DFT results

monoclinic SnAg5Se6 [C2/m, no. 12], neutral silver monovacancy (V_Ag) (site 1 of 3), 36-atom supercell, referenced to the pure elements by DFT (PBEsol) → defect formation enthalpy ΔHf 0.35 eV
monoclinic IrLi5O4 [C2/m, no. 12], neutral hydrogen in an interstitial position (H_i), 30-atom supercell, referenced to the pure elements by DFT (PBEsol) → defect formation enthalpy ΔHf 0.05 eV
tetragonal YMg4Sr3 [P4/mmm, no. 123], neutral yttrium monovacancy (V_Y), 32-atom supercell, referenced to the pure elements by DFT (PBEsol) → defect formation enthalpy ΔHf 1.29 eV
rhombohedral Cu3K2RbAs2 [R-3m, no. 166], neutral arsenic monovacancy (V_As), 32-atom supercell, referenced to the pure elements by DFT (PBEsol) → defect formation enthalpy ΔHf 3.04 eV
tetragonal NiRu2Mo [P4/mmm, no. 123], neutral molybdenum antisite on the nickel site (Mo_Ni), 32-atom supercell, referenced to the pure elements by r2SCAN meta-GGA → defect formation enthalpy ΔHf 0.82 eV
tetragonal Mg4BaGe3 [P4/mmm, no. 123], neutral germanium monovacancy (V_Ge) (8-fold site), 32-atom supercell, referenced to the pure elements by r2SCAN+SOC (remark: doubtful: it includes the strain energy of another functional's geometry) → defect formation enthalpy ΔHf 2.61 eV
In5NP2As2 [Cm], neutral In interstitial, 30-atom cell, from the pure elements by PBEsol+D3(BJ) (remark: doubtful: it includes the strain energy of another functional's geometry) → defect formation enthalpy ΔHf 1.91 eV
rhombohedral Al7Ti6 [R-3m, no. 166], neutral aluminum antisite on the titanium site (Al_Ti) (16-fold site), 52-atom host supercell, Ti-rich regime by MS-B86bl (remark: doubtful: it includes the strain energy of another functional's geometry) → defect formation enthalpy ΔHf 1.86 eV
trigonal TaZrC2 [P3m1, no. 156], neutral carbon monovacancy (V_C) (site 3 of 6), 36-atom supercell, referenced to the pure elements by r2SCAN+SOC → defect formation enthalpy ΔHf 0.77 eV
InAl5N4P2 [Cm], neutral Al vacancy (site 5 of 5), 36-atom cell, from the pure elements by optB88-vdW (remark: doubtful: it includes the strain energy of another functional's geometry) → defect formation enthalpy ΔHf 2.61 eV
monoclinic MoW3SSe7 [Cm, no. 8], neutral molybdenum antisite on the tungsten site (Mo_W) (next to 6 Se), 24-atom supercell, referenced to the pure elements by PET-OMat-S+D3(BJ) (machine-learned potential) → defect formation enthalpy ΔHf -0.39 eV
InGaAsSb [P-4m2], neutral Ga-on-In antisite, 32-atom cell, from the pure elements by r2SCAN+D3(BJ) → defect formation enthalpy ΔHf -0.05 eV
monoclinic VTi3Hf2N6 [Pm, no. 6], neutral vanadium antisite on the titanium site (site 1 of 3), 24-atom supercell, referenced to the pure elements by MACE-MPA-0 (machine-learned potential) → defect formation enthalpy ΔHf 1.47 eV
orthorhombic Ga3B2As5 [Imm2, no. 44], neutral arsenic monovacancy (V_As) (next to 2 B and 2 Ga), 50-atom supercell, referenced to the pure elements by r2SCAN+rVV10 (remark: doubtful: it includes the strain energy of another functional's geometry) → defect formation enthalpy ΔHf 3.18 eV
orthorhombic NiCo3SiGe [Pmn21, no. 31], neutral silicon monovacancy (V_Si), 24-atom supercell, referenced to the pure elements by DFT-LDA (remark: doubtful: it includes the strain energy of another functional's geometry) → defect formation enthalpy ΔHf 3.50 eV
MgMn2Cl6 [C2/m], neutral Mn vacancy, 36-atom cell, from the pure elements by rVV10 (remark: not the ground state) → defect formation enthalpy ΔHf 2.28 eV
cubic NiLuLiGe [F-43m, no. 216], neutral lutetium monovacancy (V_Lu), 32-atom supercell, referenced to the pure elements by OFR2 (remark: doubtful: it includes the strain energy of another functional's geometry) → defect formation enthalpy ΔHf 0.31 eV
monoclinic YAcNa2S4 [P2/m, no. 10], neutral actinium monovacancy (V_Ac), 32-atom supercell, referenced to the pure elements by AM05 (remark: doubtful: it includes the strain energy of another functional's geometry) → defect formation enthalpy ΔHf 9.52 eV
In3Ga3Al2N8 [Pm], neutral In-on-Ga antisite (site 3 of 3), 32-atom cell, from the pure elements by HSE06 hybrid DFT (remark: doubtful: it includes the strain energy of another functional's geometry) → defect formation enthalpy ΔHf 1.28 eV
WC-type ZrSe [P-6m2, no. 187], neutral oxygen in an interstitial position (O_i), 54-atom host supercell, Se-rich regime by DFT-LDA (remark: doubtful: it includes the strain energy of another functional's geometry) → defect formation enthalpy ΔHf -4.57 eV
tetragonal Ni6SrP2 [P4/mmm, no. 123], neutral nickel monovacancy (V_Ni) (14-fold site), 36-atom supercell, referenced to the pure elements by DFT (PBEsol) → defect formation enthalpy ΔHf 1.10 eV
tetragonal PtRu [P4/nmm, no. 129], neutral ruthenium antisite on the platinum site (Ru_Pt), 36-atom host supercell, Ru-rich regime by r2SCAN meta-GGA → defect formation enthalpy ΔHf 0.30 eV
orthorhombic GaInB2P4 [Amm2, no. 38], neutral phosphorus antisite on the gallium site (P_Ga), 32-atom supercell, referenced to the pure elements by OFR2 (remark: doubtful: it includes the strain energy of another functional's geometry) → defect formation enthalpy ΔHf 2.35 eV
hexagonal Ta2CN [P-6m2, no. 187], neutral boron in an interstitial position (B_i), 32-atom supercell, referenced to the pure elements by optB88-vdW (remark: doubtful: it includes the strain energy of another functional's geometry) → defect formation enthalpy ΔHf -1.26 eV
hexagonal CuTbSi [P63/mmc, no. 194], neutral copper monovacancy (V_Cu), 24-atom supercell, referenced to the pure elements by PET-OMat-S (machine-learned potential) → defect formation enthalpy ΔHf 1.24 eV
orthorhombic ordered Hf0.125Ti0.875N [Cmmm, no. 65], neutral nitrogen self-interstitial (N_i), 32-atom supercell, referenced to the pure elements by r2SCAN+SOC → defect formation enthalpy ΔHf 3.74 eV
orthorhombic Sn2Pb6Se3Te5 [Amm2, no. 38], neutral tellurium monovacancy (V_Te) (site 4 of 4), 32-atom supercell, referenced to the pure elements by PET-MAD-S 1.6 (machine-learned potential) → defect formation enthalpy ΔHf 2.18 eV
Zr3TiO8 [I-42m], neutral O vacancy (3-fold site), 24-atom cell, from the pure elements by r2SCAN meta-GGA → defect formation enthalpy ΔHf 6.16 eV
ordered MoSe1.6Te0.4, neutral tellurium antisite on the selenium site (Te_Se) (site 4 of 8) in a sheet, 30-atom supercell, referenced to the pure elements by r2SCAN+rVV10 (remark: doubtful: it includes the strain energy of another functional's geometry) → defect formation enthalpy ΔHf 0.70 eV
tetragonal SnCu2Au2 [I4mm, no. 107], neutral tin antisite on the gold site (Sn_Au) (10-fold site), 25-atom supercell, referenced to the pure elements by PET-MAD-S 1.6 (machine-learned potential) → defect formation enthalpy ΔHf 0.54 eV
tetragonal InPt4La2Si3 [P-4m2, no. 115], neutral platinum monovacancy (V_Pt) (site 2 of 3), 30-atom supercell, referenced to the pure elements by HSE06 hybrid DFT (remark: doubtful: it includes the strain energy of another functional's geometry) → defect formation enthalpy ΔHf 2.07 eV
monoclinic ordered Sn0.4Si0.1Ge0.5 [Cm, no. 8], neutral silicon antisite on the tin site (Si_Sn) (site 2 of 4), 30-atom supercell, referenced to the pure elements by SevenNet-l3i5 (machine-learned potential) → defect formation enthalpy ΔHf 0.03 eV